Calculated properties

Calculations on carbon adatom on carbon-precovered molybdenum (321) (9.0 × 10¹⁴ preadsorbed atoms/cm²) (supercell area of 1.11 nm²) with r2SCAN+rVV10//rev-vdW-DF2 (remark: the same calculation in rev-vdW-DF2 missed its lab check on clean surfaces; the surface itself rearranges; the layer rearranges into a higher form than its reference, and a lower one may exist; the search may have missed a lower arrangement of the layer; may include a further rebuilding of the surface) yield an energy of formation from CH₄(g) and H₂(g) of 1.70 eV and a weakening of adsorption relative to the clean surface (positive if weaker) of 0.60 eV.

With r2SCAN+rVV10//rev-vdW-DF2, we obtain for Al(C₂H₅)₃Cl on the Al-terminated (110) surface of Al₃Ta (remark: the same calculation in rev-vdW-DF2 missed its lab check) a formation energy w.r.t. Al(s) + CH₄(g) + HCl(g) + H₂(g) of 2.04 eV.

With DD-PBE0, we obtain for nitrogen substituting for oxygen in amorphous indium gallium oxide with In:Ga = 1:5 (relative to half a molecule each of N₂ and O₂, electron chemical potential at the CBM, O site with original nearest neighbours Ga at 1.82, 1.85 Å and In at 2.13 Å) (remark: a learned potential made the glass; not checked against measurements, and a related check on crystals missed; a single hole may be bound too weakly; one site in one model) an energy of formation for charge state 0 of 4.68 eV.

With optB88-vdW//rev-vdW-DF2, we obtain for cyclo[CH(O)CHCHCHCHCH] adsorbed on Ru(10-11) (remark: the same calculation in rev-vdW-DF2 missed its lab check) an energy of formation from H₂O(g), CH₄(g) and H₂(g) of 4.22 eV.

Calculations on Mo(PF₃)(ads) on hex. MoSi₂(101̄1) (Si-term.) with r2SCAN+rVV10//rev-vdW-DF2 (remark: the same calculation in rev-vdW-DF2 missed its lab check) yield a formation energy w.r.t. Mo(s) + HF(g) + PH₃(g) + H₂(g) of -1.90 eV.

With DFT (r2SCAN), we obtain for interstitial O in amorphous In-Zn-O with an In/Zn atomic ratio of 1/3 (at a site where it rests at charge 0 as a peroxide ion, with O bonded to Zn at 1.95 Å, In at 2.21 Å, and O bonded to Zn at 1.95 Å, Zn at 2.06 Å, Fermi level at the conduction band minimum, against ½O2) (remark: a learned potential made the glass; not checked against measurements, and a related check on crystals missed; a single hole may be bound too weakly; one site in one model; includes a lasting rearrangement of the glass) an energy of formation for charge state -1 of 0.67 eV.

Calculations on interstitial H near the a-HfO₂/a-SiO₂ interface (0.4 Å from interface 2 in a-SiO₂, bonded to 1 O for q = +1 and to 1 Si for q = -1, EF at the VBM of a-HfO₂, relative to H₂ molecules) with hybrid DFT (HSE06) (remark: one site in one model; the H stays a proton, with its electrons on the stack's own atoms; not checked against measurements) yield a formation energy for a defect charge of 0 of 1.76 eV.

Calculations on CH₃CC on Al/Sc-terminated Al₃Sc(111) with RPBE//rev-vdW-DF2 (remark: the same calculation in rev-vdW-DF2 missed its lab check) yield an energy of formation from CH₄(g) and H₂(g) of 4.42 eV.

With RPBE//rev-vdW-DF2, we obtain for CH₃CNC* on Rh(111) (remark: the same calculation in rev-vdW-DF2 missed its lab check) an energy of formation from CH₄(g), NH₃(g) and H₂(g) of 4.99 eV.

Calculations on fluorine substituting for oxygen in amorphous indium gallium oxide with In:Ga = 1:2 (parent site O, CN = 3: Ga 1.82 Å, In 2.10 Å, In 2.21 Å, Fermi level: CBM, references: ½F₂, ½O₂) with hybrid DFT (HSE06) (remark: a learned potential made the glass; not checked against measurements; one site in one model) yield an energy of formation for charge state +1 of -0.84 eV.

Calculations on NiCp adsorbed on Al/Ni-terminated NiAl(110) precovered with 2.1 I per nm² (0.94 nm² cell) with r2SCAN+rVV10//rev-vdW-DF2 (remark: the same calculation in rev-vdW-DF2 missed its lab check on clean surfaces) yield an E_form (ref. Ni(s), CH₄(g), H₂(g)) of 5.51 eV and a weakening of adsorption relative to the clean surface (positive if weaker) of -0.11 eV.

Calculations on SiCl2SiCl3 adsorbed on Si-terminated NiSi2(111) with optB88-vdW//rev-vdW-DF2 (remark: the same calculation in rev-vdW-DF2 missed its lab check) yield an energy of formation from HCl(g), SiH₄(g) and H₂(g) of -5.27 eV.

Calculations on CH3C(O)NCH adsorbed on Ni(111) with r2SCAN+rVV10//rev-vdW-DF2 (remark: the same calculation in rev-vdW-DF2 missed its lab check) yield a formation energy relative to CH₄(g), NH₃(g), H₂O(g) and H₂(g) of 3.64 eV.

With HISS, we obtain for F on O's site in amorphous In-Ga-Zn oxide (In:Ga:Zn = 3:1:2) (at an O site originally bonded to Zn at 1.98 Å, Ga at 2.01 Å, In at 2.08 Å, In at 2.18 Å, Fermi level at the conduction band minimum, against ½F2 and ½O2) (remark: a learned potential made the glass; not checked against measurements; one site in one model; may include the glass's own relaxation) an energy of formation for charge state +1 of -0.42 eV and an energy of formation for charge state -1 of -0.14 eV.

With optB88-vdW//rev-vdW-DF2, we obtain for Co(CH2CHCH)(CO)3 adsorbed on Si-terminated CoSi2(111) (remark: the same calculation in rev-vdW-DF2 missed its lab check) a formation energy w.r.t. Co(s) + CH₄(g) + H₂O(g) + H₂(g) of 7.44 eV.

With DD-PBE0, we obtain for fluorine substituting for oxygen in amorphous indium gallium oxide with In:Ga = 3:1 (parent site O, CN = 3: Ga 1.82 Å, In 2.23 Å, In 2.24 Å, Fermi level: CBM, references: ½F₂, ½O₂) (remark: a learned potential made the glass; not checked against measurements; one site in one model) an energy of formation for charge state +1 of -0.77 eV and an energy of formation for charge state -1 of 1.56 eV.

Calculations on adsorbed Ti(N(CH₃)₂) on TiN(100) with mixed N/Ti termination with RPBE//rev-vdW-DF2 (remark: the same calculation in rev-vdW-DF2 missed its lab check) yield a formation energy w.r.t. Ti(s) + CH₄(g) + NH₃(g) + H₂(g) of 3.54 eV.

With hybrid DFT (HSE06), we obtain for interstitial O near the a-Al₂O₃/a-InGaZn₄O₇ interface (0.3 Å into the amorphous Al2O3 from interface 2, bonded to 1 Al + 1 O at charge 0, bonded to 2 Al + 1 Ga at charge -2, Fermi level at the VBM of amorphous InGaZn4O7, against O2 molecules) (remark: one site in one model; not checked against measurements) a formation energy for a defect charge of 0 of 0.67 eV.

Calculations on AlH3Cl adsorbed on Cu(111) with r2SCAN+rVV10//rev-vdW-DF2 (remark: the same calculation in rev-vdW-DF2 missed its lab check; some starts fell apart, so it may be short-lived) yield an E_form (ref. Al(s), HCl(g), H₂(g)) of -2.45 eV.

With rev-vdW-DF2, we obtain for IrO on O-precovered Ir(111) (7.8 O/nm²) (supercell area of 1.03 nm²) (remark: this method missed its lab check on clean surfaces) an E_form (ref. Ir(s), H₂O(g), H₂(g)) of 2.50 eV and a weakening of adsorption relative to the clean surface (positive if weaker) of 1.23 eV.

Calculations on the Cl_O defect in melt-quenched amorphous InGaZnO₄ (quench rate: 3 K/ps) (O site originally coordinated by Zn (1.98 Å) and three In (2.15, 2.17, 2.19 Å), EF at the CBM, referenced to ½Cl₂ and ½O₂) with DD-PBE0 (remark: a learned potential made the glass; not checked against measurements; one site in one model) yield an energy of formation for charge state +1 of 2.44 eV.

With HSE06 (relaxed in HSE06), we obtain for the F_O defect in amorphous Ga₂O₃ (at an O site with original Ga–O bond lengths of 1.82, 1.87 and 2.16 Å, EF at the CBM, referenced to ½F₂ and ½O₂) (remark: a learned potential made the glass; not checked against measurements; one site in one model) an energy of formation for charge state +1 of 0.02 eV and an energy of formation for charge state -1 of -0.02 eV.

Calculations on Co(cyclo[CCHCHCHCH])Cp adsorbed on Al/Co-terminated CoAl(110) with RPBE//rev-vdW-DF2 (remark: the same calculation in rev-vdW-DF2 missed its lab check; may include the slab's own magnetism) yield an E_form (ref. Co(s), CH₄(g), H₂(g)) of 12.82 eV.

Calculations on the Mo₂N(001) slab (β phase, Mo/N termination) with CHNH adsorbed with RPBE//rev-vdW-DF2 (remark: the same calculation in rev-vdW-DF2 missed its lab check) yield an energy of formation from CH₄(g), NH₃(g) and H₂(g) of 1.30 eV.